Simulation summary

Compound; Symmetry; System; Theory; Remark; Result
surface reaction COH* → CO* + H* on the Al-terminated γ-TiAl(110) surface; -; -; rev-vdW-DF2; this method missed its lab check; reaction barrier measured from the adsorbed reactant 0.70 eV
wurtzite CdSe; -; Mg at the Cd position (Mg_{Cd}), at the chemical-potential limit giving the lowest formation energy, Δμ(Mg) = -1.49 eV, Δμ(Cd) = 0 eV (elemental references); r²SCAN+rVV10 with HSE06 band edges; not checked against measurements; "energy of formation for net charge 0 with the electron chemical potential at the VBM 0.06 eV; defect formation energy at mid-gap 0.06 eV"
homogeneous gas reaction WO2Cl2 + H → WO2Cl + HCl (abstraction by H); -; -; CCSD(T)//ωB97X-D3(BJ); "the same calculation in ωB97M-V missed its lab check on activation energies; strong spin-orbit coupling is left out; its basis overbinds saddles with such heavy atoms, so the barrier is probably too low"; Δ‡H at 298 K (doublet PES, referenced to separated reactants) 16.3 kJ/mol
gaseous As(SH)⁺; -; doublet, cation of: (sulfanyl)arsenic; ωB97X-D3(BJ); -; vibrational zero-point energy 0.244 eV
the aqueous equilibrium [Co(H2O)6]²⁺ + CH4N2O ⇌ [Co(CH4N2O)(H2O)5]²⁺ + H2O; -; ligand, in any protonation state: urea; PBE0-D3(BJ)/SMD//B3LYP-D4 with no outer waters; "the same calculation in ωB97M-V/SMD missed its lab check; the method's mean absolute error on like measurements is 8.8 log units"; log₁₀ K_bind (25 °C) 0.8
amorphous InGaO_x (In/Ga = 3/1); -; "In atom (bonded to 5 O; to 6 O without the defect; 2.97 Å from the defect) at an O vacancy (charge +2; the missing O was bonded to 4 In; nearest metals In at 2.0 Å, In at 2.2 Å, In at 2.3 Å, In at 3.0 Å and Ga at 3.2 Å)"; LAK on r²SCAN geometries; "such values missed their lab check, which had only other elements; a learned potential made the glass"; ¹¹⁵In nuclear quadrupole coupling constant (C_Q) 319 MHz
the first transition state in the aqueous cleavage of the Si-N bond of Si(NH2)3-N(SiH3)2 (a cluster model of silicon nitride) by water; -; "3 further explicit waters, in pure water, associative path; at this point: Si-O forms"; B3LYP-D4/C-PCM; -; "interatomic distance r(Si-N) for the bond to the departing group 1.754 Å; magnitude of the imaginary wavenumber 115 cm⁻¹; r(Si–O, forming) 2.650 Å; ∠(incoming group···central atom–leaving group) 174 degrees"
monoclinic HfZrO4; Pc; Ga at the Hf position (Ga_{Hf}), polar orthorhombic phase, Hf and Zr in alternate (001) planes, charge 0, spin 1/2, about C1 symmetry, nucleus: O with 1 Ga at 2.03 Å, 1 Hf at 2.36 Å and 1 Zr at 2.36 Å, with the most spin; HSE06 hybrid DFT; a lower, rearranged state exists; "¹⁷O principal hyperfine coupling constant (smallest in magnitude) 73.1 MHz; ¹⁷O principal hyperfine coupling constant (middle by magnitude) 74.6 MHz; largest-magnitude principal value of the ¹⁷O hyperfine tensor -299 MHz; A_iso^core(¹⁷O) 107 MHz"
InGaZnO4 in the amorphous phase; -; "O atom (bonded to 3 In and 1 Ga; 2.95 Å from the defect) at an O vacancy (charge 0; the missing O was bonded to 1 In and 3 Ga; nearest metals Ga at 1.8 Å, Ga at 2.3 Å, Ga at 2.3 Å, In at 2.4 Å and Ga at 3.6 Å)"; r2SCAN meta-GGA; "such values missed their lab check; a learned potential made the glass; it may ionize in a larger cell; the sign means little, as η is near 1"; "oxygen-17 quadrupolar coupling C_Q 2.66 MHz; quadrupolar asymmetry parameter η_Q 0.99"
GaAl7N8; Cm; Mo on Ga's site, an ordered alloy; HSE06 hybrid DFT; -; "minimum Mo–N interatomic distance in charge state 0 2.04 Å; magnitude of the Mo displacement from its lattice site for defect charge 0 0.13 Å; minimum Mo–N interatomic distance in charge state -1 2.08 Å; magnitude of the Mo displacement from its lattice site for defect charge -1 0.12 Å; minimum Mo–N interatomic distance in charge state -2 2.16 Å; magnitude of the Mo displacement from its lattice site for defect charge -2 0.19 Å"
monoclinic ZrO2; P21/c; Mg on Zr's site, charge -2, no free-carrier scattering, 1e20 defects/cm³; HSE06 (partly with r²SCAN force constants) + T-matrix and Boltzmann transport; "the same calculation in r2SCAN missed its lab check on dopants that give free carriers; the defect's scattering is probably a little low; the host's anharmonic force constants fit less well than usual"; "mean phonon-defect scattering rate τ⁻¹ at a frequency of 1.5 THz 3.8 ns⁻¹; mean phonon-defect scattering rate τ⁻¹ at a frequency of 2 THz 13 ns⁻¹; mean phonon-defect scattering rate τ⁻¹ at a frequency of 3 THz 68 ns⁻¹; mean phonon-defect scattering rate τ⁻¹ at a frequency of 4 THz 86 ns⁻¹; mean phonon-defect scattering rate τ⁻¹ at a frequency of 6 THz 100 ns⁻¹; mean phonon-defect scattering rate τ⁻¹ at a frequency of 8 THz 100 ns⁻¹"
amorphous HfO2 with 6.7 OH per nm²; -; "reaction [C2H5O]* + Ru(tmm)(CO)3 → [C2H5O]Ru(tmm)(CO)2* + CO (Ru(tmm)(CO)3 = tricarbonyl(trimethylenemethane)ruthenium) at a full inhibitor layer of ethanol (bound by EtOH + OH* → C2H5O* + H2O; 5.9 per nm²), less one molecule per cell,, 1.19 nm² cell"; HSE06-D3(BJ)//r²SCAN+rVV10; "not checked against measurements; one patch of a glass that a learned potential made"; "E(adsorbed products) − E(separated reactants) 1.58 eV; net reaction energy with reactants and products at infinite separation 1.99 eV"
amorphous InGaZnO_x (In/Ga/Zn molar ratio 10/1/1); -; O atom (bonded to 3 In and 1 Zn at 2.01 to 2.16 Å), defect-free quenched configuration #1; HSE06 on r²SCAN geometries; "such values missed their lab check; a learned potential made the glass"; oxygen-17 quadrupolar coupling C_Q 3.25 MHz
α-cristobalite SiO2(101) slab terminated by 4.9 single Si–OH groups per nm² of surface; -; etch step (*O)3SiBr + HF(g) + H2O(g) → (*O)2SiBrF + *OH + H2O(g) (HF breaking the Si-O back bond, with H2O as the proton's relay), simulation box with 1.63 nm² in-plane area; r²SCAN+rVV10; not checked against measurements; "simultaneous adsorption energy of both reactant molecules (below zero when bound) -1.40 eV; reaction energy ΔE_r (free reactants → free products) 0.58 eV; E(separated products) − E(separated reactants) at the best site found -0.45 eV; ΔE (separated reactants → adsorbed products) -0.17 eV"
CH3C(CH2)CH3(a) → CH3C(CH2)CH2(a) + H(a) on the Al-terminated (001) face of θ-CuAl2; -; -; harmonic transition-state theory on rev-vdW-DF2; this method missed its lab check on barriers; "log10(k_f/s⁻¹) at 200 °C 2.7; log10(k_f/s⁻¹) at 300 °C 4.7; log10(k_f/s⁻¹) at 400 °C 6.1; log10 of the reverse rate constant in s⁻¹ at 300 °C, per site at unit coverages 5.4; log10 of the reaction probability per gas-surface collision at 300 °C -4.6"
SiO2 on Si0.75Ge0.25(110) strained to Si; -; Si dangling bond (backed by three Si, a centre of the Pb family) near the interface, 0.9 Å into the Si0.75Ge0.25 from interface 1, total charge 0, reaction: Si• + H2O → Si-OH + H; r2SCAN meta-GGA; "one path at one site in one model; the bonds that change differ from those named; the released atom ends up bonded, not free; not checked against measurements"; "energy at the top of the minimum-energy path relative to the unreacted neutral dangling bond and isolated H2O 0.63 eV; formation energy of the final state from the neutral dangling bond and gas-phase H2O -0.13 eV"
the reactant complex of the gas-phase silylation CuCl + SiHCl3 → Cu(SiCl3) + HCl; -; singlet; PW6B95-D3(BJ)//ωB97X-D3(BJ); not checked against measurements; enthalpy minus the summed enthalpies of the isolated reactants, all at 298 K -77.6 kJ/mol
the gas-phase dissociative ionization e⁻ + TaO2 → TaO + O⁺ + 2 e⁻; -; -; CCSD(T)//ωB97X-D3(BJ); not checked against measurements; E_th (thermochemical, 0 K) 20.15 eV
an extra Mo atom in organosilicate glass (SiCOH) with two methyl groups to three Si; -; charge 0, mean over cells' lowest sites; HSE06 on r²SCAN geometries; "not checked against measurements; the glass is a bond-switching model"; solution energy relative to a free Mo atom -0.57 eV
amorphous WO3 with an OH density of 4.1 nm⁻², as a model of native W oxide; -; reaction O-H* + MoF6 → O-MoF5* + HF, 1.46 nm² of surface per supercell; r²SCAN+rVV10; "this method missed its lab check on barriers; one patch of a glass that a learned potential made"; "activation barrier relative to the adsorbed state 0.86 eV; E_TS relative to the separated reactants 0.33 eV"
cubic GaAs; F-43m; recoil event initiated on the arsenic sublattice, primary knock-on atom with 4 bonds to Ga, initial kinetic energy 24.8 eV, directed along [-0.08 -1 -0.75], 33° from head-on with a bonded neighbor, aimed 0.6 Å wide of the As atom 4.0 Å ahead, one 144-atom simulation at 0 K; r²SCAN molecular dynamics; -; "final number of arsenic vacancies (V_As) 1; final number of gallium vacancies (V_Ga) 0.00; final N_int + N_off-site + N_antisite 4; like-atom replacement count 0.00; final PKA displacement 4.5 Å"
Al- and W-codoped o-ZrO2 (Pca2₁), Al at 6.25% and W at 3.12% of the cation sublattice; -; σ = 0, single SQS configuration, Zr29Al2WO64; HSE06 hybrid DFT; -; "mean static dielectric constant at fixed strain 28.7; static dielectric tensor component ε_11 at fixed strain, with 1 along the long axis a 20.3; low-frequency dielectric constant along [010], clamped cell 30.4; ε_c at fixed strain (static, polar axis) 35.2"
As2Se3; C2/m; interstitial Cr, with the pure elements as reservoirs; HSE06 hybrid DFT; "a lower state may be missing; a hybrid suits this metal reservoir poorly; not checked against measurements"; "defect formation energy at mid-gap -0.46 eV; lowest-formation-energy charge state at midgap 2 e; energy of formation for net charge +3 with the electron chemical potential at the VBM -1.69 eV; energy of formation for net charge +2 with the electron chemical potential at the VBM -1.48 eV; energy of formation for net charge 0 with the electron chemical potential at the VBM -0.08 eV"
amorphous GaZnO_x (Ga/Zn = 2/1); -; "O atom (bonded to 2 Ga and 1 Zn; 2.84 Å from the defect) at an O vacancy (charge +2; the missing O was bonded to 3 Ga; nearest metals Ga at 2.2 Å, Ga at 2.2 Å, Ga at 2.8 Å, Ga at 3.3 Å and Zn at 3.4 Å)"; LAK on r²SCAN geometries; "such values missed their lab check; a learned potential made the glass; includes a lasting rearrangement of the glass"; oxygen-17 quadrupolar coupling C_Q 5.30 MHz
solid Ru(GeCl3)2(CO)4; -; molecular crystal, space group P21, 4 formula units per primitive cell; r²SCAN-D4//rev-vdW-DF2; the same calculation in rev-vdW-DF2 missed its lab check on differences between like compounds; "electronic sublimation energy (no vibrational corrections) 101.0 kJ/mol; sublimation enthalpy at 298 K from the static energy with a −2RT correction 96.0 kJ/mol; ΔE_disp (D4 part of the static sublimation energy) 60.7 kJ/mol"
Mo(CO)6 on Si(111) whose top Si atoms each carry one CH3; -; adsorbed without dissociation, 0.87/nm²; ωB97M-V//r²SCAN+rVV10; not checked against measurements; binding energy to the surface (negative if bound) -0.37 eV
the gas-phase dissociative electron attachment e⁻ + C2F3 → CF2 + CF⁻; -; parent molecule: trifluorovinyl radical; PBE0-D3(BJ)//ωB97X-D3(BJ); not checked against measurements; E_th (thermochemical, 0 K) 2.59 eV
amorphous InGaZnO_x (In/Ga/Zn molar ratio 5/1/6); -; "O atom (bonded to 3 In and 1 Ga; 3.94 Å from the defect) at interstitial H (charge +1; as a hydroxyl; nearest metals Zn at 2.2 Å, Zn at 2.5 Å, In at 2.6 Å, In at 2.7 Å and Ga at 2.9 Å)"; r2SCAN meta-GGA; "not checked against measurements; a learned potential made the glass; without the cell's charged background, about 0.2 eV higher per unit of positive charge; with the core hole its sign may differ"; "initial-state contribution to the O 1s binding energy shift from the average over O atoms in the defect-free film 0.44 eV; initial-state ΔBE(O 1s) vs. the same atom without the defect 0.14 eV"
HfCp2Cl2 adsorbed on bare Ru(0001); -; coverage 0.99 per nm², reacted: split into HfC10H10Cl (on Ru) and Cl (on Ru), 1 Hf-Cl bond opened; vdW-DF2; "the same calculation in r2SCAN+rVV10 missed its lab check; other products may be lower"; energy of reactive adsorption from the gas phase, negative for exothermic adsorption -0.87 eV
gas-phase reaction V(NtBu)Br3 → V(NtBu)Br2 + Br; -; -; PBE0-D3(BJ); -; "bond dissociation enthalpy at 298 K 271.3 kJ/mol; entropy of reaction, ΔS_rxn (T = 298 K, P = 1 bar) 165 J/(mol K)"
interstitial C near the interface of SiO2 on 4H-SiC(11-20); -; 0.9 Å into the amorphous SiO2 from interface 1, bonded to 1 C + 2 Si at charge +2, bonded to 1 C + 2 Si at charge -2; HSE06 hybrid DFT; "one site in one model; includes a wider rearrangement of the stack; its depth differs with its charge; this method missed its lab check"; effective correlation energy U_eff at charge state +1 0.74 eV
ZrNi2Al5; I4/mmm; (001) top surface, current along [100], single crystal with fully diffuse surfaces; r²SCAN + a Boltzmann size-effect model; "not checked against measurements; its bulk resistivity comes from a calculation that missed its lab check"; "resistivity at 295 K for a film thickness of 5 nm 21.5 μΩ cm; resistivity at 295 K for a film thickness of 10 nm 16.5 μΩ cm; resistivity at 295 K for a film thickness of 20 nm 13.7 μΩ cm"